With DFT (PBEsol), we obtain for Mo substituting for V in rock-salt VO (Fm-3m) (1 in 16) a N(E) within ~0.4 eV of E_F of 0.664 states/eV per atom, a spin polarisation in the vicinity of the Fermi level of 5.43 %, a M_tot per cell of 0.389 Bohr magnetons and a maximum site-projected spin moment of 1.999 Bohr magnetons.